Simulation summary

cubic YRhTe (space group F4̄3m), temperature: 300 by r2SCAN+rVV10 → highest principal lattice thermal conductivity (LTC) at room temperature from an r2SCAN phonon BTE calculation 7.91 W/mK, isotope-pure κ_ph at room temperature, averaged over directions (BTE, r2SCAN) 8.05 W/mK, relative weight of four-phonon processes in the scattering of heat-conducting phonons at room temperature (r2SCAN Boltzmann transport) 10.9 %, mean free path above which phonons carry half of the heat at room temperature (Boltzmann transport, r²SCAN) 24.7 nm, lattice thermal conductivity along the a axis at room temperature from the Boltzmann transport equation with r2SCAN 7.91 W/mK, b-axis lattice thermal conductivity at room temperature from the Boltzmann transport equation with r2SCAN 7.91 W/mK
cubic MgPtBi (space group F4̄3m) by r²SCAN → calculated E_gap 0.00 eV
orthorhombic Rb₄Li₆Mg₅H₇F₁₃ (space group Pmmm) by r2SCAN+rVV10 → modulus of elasticity in shear 47 GPa, Young's modulus (Y) 112 GPa
monoclinic CsGe₈H (space group P2₁/m) by r²SCAN → compression modulus 49 GPa
hexagonal Ti₅Sb₃ (space group P6₃/mcm) by r²SCAN → compression modulus 108 GPa
tetragonal Ge₃₁Si (space group P4̄2m) by r²SCAN → formation energy 0.00 eV/atom
tetragonal TiCu₃Si₂ (space group P4/nmm) by r²SCAN → compression modulus 145 GPa
Li2Cu5Zn5 (space group P3m1) by r²SCAN → cell volume per atom 12.4 Å³/atom